Calculated properties

| Crystal | Case | Theory | Remark | Result |
|---|---|---|---|---|
| Pca2₁ HfO2 with 3.12% Ca on cation sites, compensated by vacancies on 1.56% of O sites | biaxially strained (-1%) (001) film, single Hf31CaO63 SQS, coherent polarization reversal, O-crossing path through Pbcm (cation planes traversed) | r2SCAN | not checked against measurements | ferroelectric switching energy barrier 173.2 meV per formula unit; energy of the switched state referenced to the as-built state, dopants staying on the same sites -0.1 meV per formula unit; c-axis spontaneous polarization, half the polarization change on switching 66.9 μC cm⁻² |
| the reaction CHNH* → HCN* + H* on Mo/Si-terminated tetragonal MoSi2(110) | - | harmonic transition-state theory on r²SCAN+rVV10//rev-vdW-DF2 | the same calculation in rev-vdW-DF2 missed its lab check on barriers | log10 k_fwd (s⁻¹) at 200 °C -0.1; log10 k_fwd (s⁻¹) at 300 °C 2.3; log10 k_fwd (s⁻¹) at 400 °C 4.0; log10 of the site-normalized backward rate constant in s⁻¹ at unit coverages, 300 °C 4.0 |